Calculated properties

crystal & symmetry & case & functional & remark & result & experimental value \\
\hline
Pt4In7Fe & Amm2, #38 & middle pair & PBEsol+DMFT & - & largest lasting magnetic moment of any d shell in the paramagnetic regime 2.881 μ_B; highest instantaneous on-site magnetic moment of the d electrons 2.996 μ_B & - \\
Hf3AuGa3 & C2/m & (100) surface, 9.6 Å film & SCAN+rVV10 & - & E_vac − E_F 4.25 eV & - \\
cubic In2O3 & - & ruthenium substitutional on indium (Ru_{In}) (site 1 of 2), 1 in 16 & HSE06 & - & calculated largest spacing between adjacent energy levels near the Fermi level 1.179 eV; calculated highest occupied to lowest unoccupied eigenvalue gap 0.789 eV; net spin magnetisation per cell 1 μ_B; maximum site-projected spin moment 0.891 μ_B & undoped In2O3 (cubic, Ia-3): band gap 2.8 eV (direct) \\
ordered MgS0.5Te0.5 & I-42d, #122 & (110)-oriented surface, 10.7 Å film & PBEsol & - & ionization potential (IP) 5.85 eV & - \\
BaPt2Sb2 & C2/m, #12 & (110)-oriented surface, 4.8 Å film & HSE06 & - & E_vac − E_F 3.24 eV & - \\
Mo8Rh4Al3Ni & I4/mmm, #139 & - & PET-OMat-S (machine-learned potential) & - & volume 14.8 Å^3/atom & - \\
SrB2S4 & Cc, #9 & chlorine substitutional on sulfur (Cl_{S}) (site 2 of 4), 1 in 24 & r2SCAN & - & net spin magnetisation per cell 1 μ_B; maximum site-projected spin moment 0.264 μ_B & - \\
ZrNb3C3 & R3m, #160 & (11-20)-oriented surface, 4.7 Å film & r2SCAN+SOC & doubtful: it includes the strain energy of another functional's geometry & surface formation energy 2.91 J m⁻² & - \\